{"compound": "wurtzite GaN", "space_group": "P63mc", "system": "Cd on Ga's site next to Mn on Ga's site, charge +1, spin 1, about Cs symmetry, nucleus: Mn with 4 N at 1.74 to 1.83 Å, part of the defect and with the most spin", "method": "DD-PBE0 on HSE06 geometries", "remark": "not checked against measurements", "quadrupole coupling eQVzz/h of ⁵⁵Mn [MHz]": 15.0}
{"compound": "initially bare Rh(111), after adsorbing 4.0 Cl per nm²", "system": "reaction Cl(g) → Cl(surface), 0.75 nm² cell", "method": "rev-vdW-DF2//r2SCAN+rVV10", "remark": "r2SCAN+rVV10 missed its lab check; r2SCAN+rVV10's magnetism here may be an artefact", "mean reaction energy (from zero up to this coverage) [eV]": -3.56}
{"compound": "Cp adsorbed on Pt(111)", "method": "rev-vdW-DF2", "shortest bond from adsorbate C to surface Pt [Å]": 2.07, "longest C-C bond length within the adsorbate [Å]": 1.51}
{"compound": "H/Ge(100)-(2×1) with H-Ge-Ge-H dimers", "system": "etch step (*Ge)2(*GeH)GeH + H2O(g) + H2O(g) → (*Ge)2GeH(OH) + *GeH2 + H2O(g) (H2O breaking the Ge-Ge dimer bond, with a second H2O as the proton's relay), 1.28 nm² cell", "method": "transition-state theory on r2SCAN+rVV10", "remark": "this method missed its lab check on barriers", "log10 of the rate constant of crossing the barrier in s⁻¹ (from the adsorbed state, 25 °C)": -9.6, "log10 of the rate constant of crossing the barrier in s⁻¹ (from the adsorbed state, 250 °C)": -0.8, "log10 of the rate constant of crossing the barrier in s⁻¹ (from the adsorbed state, 600 °C)": 3.7}
{"compound": "dissociation of adsorbed Si3H8 into adsorbed SiH3SiH2 and SiH3 on Si-terminated NiSi2(111) with 15.6 preadsorbed Ni atoms per nm²", "system": "1.15 nm² cell", "method": "r2SCAN+rVV10//rev-vdW-DF2", "remark": "not checked against measurements; an adsorbate has partly split; it may split as it lands", "reaction energy (each species adsorbed separately) [eV]": -1.32}
{"compound": "CH3 adsorbed on Mo(321) precovered with 3.0 (CH3)3CN per nm²", "system": "1.67 nm² cell", "method": "RPBE//rev-vdW-DF2", "remark": "the same calculation in rev-vdW-DF2 missed its lab check on clean surfaces; the layer has a lower arrangement that the search missed; the search may have missed a lower arrangement of the layer; the clean surface was searched harder than the layer; the clean surface's cell may differ in width", "change in adsorption energy from the clean surface (positive if weaker) [eV]": 0.46}
{"compound": "diamond cubic Si", "space_group": "Fd-3m", "system": "Au_Si-Fe_i associate, charge +1, spin 1, about Cs symmetry, nucleus: Si with 3 Si at 2.36 to 2.38 Å, 1 Au at 2.49 Å and 1 Fe at 2.57 Å, 2.57 Å from the atom with the most spin, mean of 2 alike", "method": "r2SCAN on HSE06 geometries", "remark": "may be spin-contaminated", "net spin on the atom (in its Voronoi cell) [electrons]": -0.043}
{"compound": "zinc-blende GaAs", "space_group": "F-43m", "system": "B_Ga-H_i associate, charge 0, spin 1/2, about C3v symmetry, nucleus: As with 4 Ga at 2.44 to 2.46 Å, 3.74 Å from the atom with the most spin, mean of 3 alike", "method": "HSE06", "quadrupole coupling eQVzz/h of ⁷⁵As [MHz]": -4.15, "field-gradient asymmetry η": 0.19, "net spin on the atom (in its Voronoi cell) [electrons]": 0.028, "net s spin on the atom (in its PAW sphere) [electrons]": 0.002, "net p spin on the atom (in its PAW sphere) [electrons]": 0.013, "net d spin on the atom (in its PAW sphere) [electrons]": 0.001}